Simulation summary

* glassy AlOF, reaction Al* + pyridine(g) → Al(py)* (py = pyridine) at a top Al atom (originally bonded to 4 F and 2 O), for a reconstructed variant of the surface, lateral cell area 1.39 nm²: r2SCAN+rVV10 (remark: not checked against measurements; a state may be metastable; one site of one small amorphous model) reaction energy of the ligand's uptake -1.48 eV
* a-Ga-Zn-O (cation ratio Ga:Zn = 2:1), O atom (neighbours Ga at 1.80 Å (which has 4 O), Zn at 1.92 Å (4 O), Zn at 1.93 Å (5 O)), non-defective cell, melt-quench realization 2: HSE06 ΔSCF on r2SCAN geometries (remark: not checked against measurements; a learned potential made the glass) O 1s binding energy relative to the average for oxygen in the defect-free film -0.65 eV
* 3C-silicon carbide [F-43m], Ni in an interstitial position, with 1 × 10²⁰ cm⁻³ of charge-neutral defects: r2SCAN + T-matrix and Boltzmann transport (remark: this method missed its lab check; may not be converged in the phonon mesh) 200 K lattice thermal conductivity 330 W/m-K, 400 K lattice thermal conductivity 188 W/m-K, 600 K lattice thermal conductivity 133 W/m-K
* rutile (titania), Co in an interstitial position: DD-RSH-CAM (remark: a lower state may be missing; this method missed its lab check on levels) no-phonon line energy for electron trapping by the defect in charge state +3 2.11 eV, Franck-Condon shift d_FC for capture of an electron by a center of charge +3 1.01 eV, mean phonon energy E_ph for capture of an electron by the +3 charge state 84 meV, lower bound on the electron–phonon coupling strength (Huang–Rhys S) for electron capture at defect charge +3 12.0, classical barrier for electron capture by multiphonon emission at a center of charge +3 0.30 eV, luminescence peak if a centre of charge +3 captures an electron radiatively 1.09 eV
* the reaction Al(CH3CH(CH2)CH3)2* + CuI* → Al(CH3CH(CH2)CH3)2I* + Cu* on Al-terminated θ-CuAl2(001): harmonic transition-state theory on rev-vdW-DF2 (remark: this method missed its lab check on barriers; the barrier may be too low, as DFT didn't follow the whole path) log10 k_fwd (s⁻¹ per site, unit coverages) at 200 °C 2.4, log10 k_fwd (s⁻¹ per site, unit coverages) at 300 °C 4.0, log10 k_fwd (s⁻¹ per site, unit coverages) at 400 °C 5.0
* beta-silicon nitride, Si-site Ge complexed with Si-site P, charge +1, atom: Ge with 4 N at 1.81 to 1.88 Å, part of the defect: r2SCAN ΔSCF (remark: such values missed their lab check) Ge 2p core-level binding energy shift relative to substitutional Ge on the Si site in charge state 0 0.68 eV, initial-state term of ΔE_B(Ge 2p) (reference: Ge on the Si site, defect charge 0) 0.68 eV, Ge 2p XPS shift due to final-state effects (referenced to germanium substituting for silicon in the 0 charge state) 0.00 eV
* the reaction CH3CCCCH* + O* → CH2CCCCH* + OH* on Mo(110): rev-vdW-DF2 (remark: this method missed its lab check) barrier height from the separately adsorbed reactants 1.59 eV
* gaseous SnMeI⁺, doublet, cation of: iodo(methyl)tin: ωB97X-D3(BJ) zero-point energy 0.982 eV, harmonic frequency of the softest vibrational mode 97 cm-1, highest harmonic frequency ω_max 3223 cm-1
* gaseous BeO, name: beryllium monoxide: ωB97M-V//ωB97X-D3(BJ) E(cation//cation) − E(cation//neutral) -0.20 eV, E(anion, optimized) − E(anion, neutral geometry) -0.03 eV
* gallium(III) nitride, Ga antisite on the N site, total magnetic moment 0 μB for q = +4 and 1 μB for q = +3: DD-r2SCAN (remark: one charge is never the lowest (negative U); such values missed their lab check) FWHM at 0 K of the luminescence from electron capture by a centre of charge +4 0.40 eV
* gaseous SiHCl3, name: trichlorosilane (TCS): ωB97M-V without VV10//ωB97X-D3(BJ) molecular dipole moment 0.79 D, mean static electronic polarisability 9.76 Å³
* an extra Rh atom in amorphous HfO2, charge +1, mean over cells: HSE06 on r2SCAN geometries (remark: not checked against measurements; a learned potential made the glass; an electronic state is unsure; a lower path may be missing) effective migration barrier over 10 Å, measured from the lowest site 3.33 eV
* m-hafnia, Hf-site Ba: r2SCAN with HSE06 band edges + a polaron self-interaction correction no-phonon line energy for electron trapping by the defect in charge state -1 3.89 eV, Franck-Condon shift d_FC for capture of an electron by a center of charge -1 1.28 eV, mean phonon energy E_ph for capture of an electron by the -1 charge state 69 meV, lower bound on the electron–phonon coupling strength (Huang–Rhys S) for electron capture at defect charge -1 18.7, classical barrier for electron capture by multiphonon emission at a center of charge -1 1.32 eV, FWHM at 300 K of the luminescence from electron capture by a centre of charge -1 0.75 eV
* surface reaction CH2NC* → CHNC* + H* on the Ni-terminated δ-Ni2Si(100) surface (axes b < a < c): harmonic transition-state theory on optB88-vdW//rev-vdW-DF2 (remark: the same calculation in rev-vdW-DF2 missed its lab check on barriers) log10 of the forward rate constant in s⁻¹ at 200 °C 4.7, log10 of the forward rate constant in s⁻¹ at 300 °C 6.0, log10 of the forward rate constant in s⁻¹ at 400 °C 7.0, log10 of the reverse rate constant in s⁻¹ at 300 °C, per site at unit coverages 10.5
* bare (110) face of tungsten, Mo(CO)6 adsorbed on a full inhibitor layer of iodoethane (bound by EtI → C2H4* + I* + ½ H2; 2.7 per nm²), 1.48 nm² periodic slab model: optB88-vdW//r2SCAN+rVV10 (remark: not checked against measurements) molecular ΔE_ads (negative for binding) -0.54 eV
* adsorbate-free Ru (0001) facet, surface Ru atom (bonded to 9 Ru, and to Si of the adsorbate; level with the adsorbate-free surface's top heavy atom) beside reacted SiMeCl3 (split into CH3Cl2Si (on Ru) and Cl (on Ru)), adsorbed at an areal density of 0.99/nm²: r2SCAN on r2SCAN+rVV10 geometries (remark: other products may be lower) initial-state Bader charge of Ru (no core hole) -0.34 e, QTAIM charge of Ru in the presence of the core hole, including the hole's charge -0.62 e
* amorphous InGaZnO4 of low density (5.53 g/cm³), Ga atom (bonded to 4 O at 1.82 to 1.88 Å) (the lower in coupling of 2 such), defect-free, quenched sample 1: r2SCAN meta-GGA (remark: such values missed their lab check; a learned potential made the glass; the sign means little, as η is near 1) gallium-71 quadrupolar coupling C_Q 12.4 MHz, EFG tensor asymmetry 0.98
* the transition state of the gas-phase protolysis SiHCl3 + CH3CH(CH3)OH → SiHCl2OCH(CH3)2 + HCl, singlet path: ωB97X-D3(BJ) abs(ν_imag) 218 cm-1, Hirshfeld group charge Q of the atoms originating from the first reactant -0.26 e
* surface reaction Me-amd(ads) + N2H4(ads) → HMe-amd(ads) + NH2NH(ads) on Cu(111), HMe-amd: N,N'-dimethylacetamidine, Me-amd: N,N'-dimethylacetamidinate: harmonic transition-state theory on rev-vdW-DF2 (remark: this method missed its lab check on barriers) log10 k_fwd (s⁻¹ per site, unit coverages) at 200 °C 7.5, log10 k_fwd (s⁻¹ per site, unit coverages) at 300 °C 8.1, log10 k_fwd (s⁻¹ per site, unit coverages) at 400 °C 8.5, log10 of the reverse rate constant in s⁻¹ at 300 °C, per site at unit coverages 9.6
* indium-doped Hf0.5Zr0.5O2 in the polar Pca2_1 phase, In on 12.5% of cation sites with compensating V_O on 3.12% of O sites, fully relaxed, one Hf14Zr14In4O62 special quasirandom structure (SQS), single-domain, x_1 along the long axis and x_3 along P, with P referenced to fluorite: DFT (PBEsol) (remark: not checked against measurements) 31 component of the piezoelectric strain tensor d 0.7 pm/V, 32 component of the piezoelectric strain tensor d -3.7 pm/V, 15 component of the piezoelectric strain tensor d 1.2 pm/V, 24 component of the piezoelectric strain tensor d 10.7 pm/V
* (100) face of silicon, 2×1 reconstructed and covered with one chlorine per dimer atom, after 3.4 chlorine atoms per square nanometer are swapped for fluorine, recoil ejection of F from the surface, 1.18 nm² slab at 0 K, F launched along the outward normal from 0.42 Å below the top atom, 1 bond to substrate Si: PBEsol on r2SCAN geometries (remark: the same calculation in r2SCAN missed its lab check on differences between elements' cohesive energies) vertical dissociation energy for removing a neutral fluorine atom at fixed geometry 6.11 eV
* dehydrated a-SiO2 (1.4 free OH nm⁻², strained and exposed Si), reaction O-H* + Ru(tmm)(CO)3 → O-Ru(CO)3(tmm·H)* (Ru(tmm)(CO)3 = tricarbonyl(trimethylenemethane)ruthenium) at a full inhibitor layer of aniline (bound by aniline → C6H6N* + H*; 1.4 per nm²), 1.45 nm² periodic slab model: r2SCAN+rVV10 (remark: an unconfirmed saddle; one patch of a glass that a learned potential made; the slab has a lower form) Bader charge of the reacting O atom at the transition state -1.48 e, Bader charge of the reacting H atom at the transition state 0.60 e, Bader charge of the reacting Ru atom at the transition state 0.94 e, Bader charge of the reacting C atom at the transition state -0.17 e
* cubic boron arsenide [F-43m], B vacancy defect, total magnetic moment 3 μB for q = 0 and 2 μB for q = -1: r2SCAN meta-GGA (remark: the spin is unsure; such values missed their lab check) E(q = 0, R_eq of q = -1) − E(q = 0, R_eq of q = 0) 0.11 eV, electron–phonon coupling strength (Huang–Rhys factor) in charge state 0, from the geometry of charge state -1 5.2, effective vibrational quantum ħΩ at charge 0 along the generalized coordinate Q between charge states 0 and -1 21 meV, E(q = -1, R_eq of q = 0) − E(q = -1, R_eq of q = -1) 0.07 eV, electron–phonon coupling strength (Huang–Rhys factor) in charge state -1, from the geometry of charge state 0 3.5, effective vibrational quantum ħΩ at charge -1 along the generalized coordinate Q between charge states 0 and -1 19 meV
* rearranged form of bare β-Ga2O3(010), after adsorbing 7.3 HBr per nm², removal of one surface atom as GaBr3(g), 1.37 nm² cell: RPBE//r2SCAN+rVV10 (remark: not checked against measurements; a rebuilt layer, which a real surface needn't reach; an upper bound) ΔE_removal at the most favorable site found, with any ligands drawn from the surface -0.12 eV
* oxygen vacancy in amorphous In–Ga–O (In:Ga = 1:1): HSE06 (relaxed in HSE06) + transition-state theory with r2SCAN prefactors (remark: a learned potential made the glass; not checked against measurements) sample-to-sample standard deviation of the diffusion activation energy, charge +2, 100–400 °C 0.26 eV
* bare MgO(100), C atom (bonded to H and 2 C) of intact adsorbed acetylacetone (enol), coverage 0.71 per nm²: HSE06 ΔSCF on r2SCAN+rVV10 geometries (remark: at best metastable, as a reacted form is lower; less sure, as electrons probably drifted into a level that the hole pulls down) C 1s BE (vs. E_vac of the adsorbate-free surface, one-point calibration to experiment) 290.04 eV
* reaction Hf(N(CH3)2)(Cp)* → Hf(Cp)* + N(CH3)2* on Si-terminated HfSi(210) (axes b < c < a): rev-vdW-DF2 (remark: this method missed its lab check) activation energy from the adsorbed reactant 1.66 eV
* non-crystalline Al2O3 with 7.2 surface OH groups per square nanometer, reaction O-H* + Mo(NtBu)2(NMe2)2 → O-Mo(NtBu)2(NMe2)* + HNMe2 (Mo(NtBu)2(NMe2)2 = bis(tert-butylimido)bis(dimethylamido)molybdenum) at a full inhibitor layer of acetylacetone (enol) (bound by Hacac + OH* → C5H7O2* + H2O; 3.6 per nm²), 1.11 nm² periodic slab model: rev-vdW-DF2//r2SCAN+rVV10 (remark: not checked against measurements; a surface atom is drawn up, over an unknown barrier; an unconfirmed saddle; one patch of a glass that a learned potential made; the slab has a lower form) transition-state energy relative to the separated reactants 0.92 eV, ΔE_TS, inhibited minus uninhibited surface, each at its best site 1.81 eV
* phosphorus atom replacing iridium at the Σ3 [1-10](112) symmetric tilt grain boundary in IrAl of CsCl type, one solute per 0.88 nm² of boundary area: RPBE (remark: not checked against measurements) Rice-Wang embrittlement energy per solute atom, signed negative for embrittlers and positive for cohesion enhancers, solute at its lowest-energy site on either fracture surface -3.41 eV
* initially bare Pt(110), after adsorbing 18.4 Cl per nm², reaction Cl(g) → Cl(surface), 0.87 nm² cell: rev-vdW-DF2//r2SCAN+rVV10 (remark: r2SCAN+rVV10 missed its lab check; a rebuilt layer, which a real surface needn't reach; its electronic state is in doubt; r2SCAN+rVV10's magnetism here may be an artefact) avg. reaction energy, zero to current coverage -2.51 eV
* CHF2⁻ + CN channel of dissociative attachment to CHF2CN in the gas phase, parent molecule: difluoroacetonitrile: CCSD(T)//ωB97X-D3(BJ) (remark: not checked against measurements) E_th (thermochemical, 0 K) 4.08 eV
* coherently strained Nb on Au(100): rev-vdW-DF2 (remark: the same calculation in r2SCAN+rVV10 missed its lab check on wetting; a layer relaxed to another structure in this method) layer-resolved formation energy per atom, ML 2, relative to unstrained bulk metal -0.27 eV, layer-resolved formation energy per atom, ML 3, relative to unstrained bulk metal 0.29 eV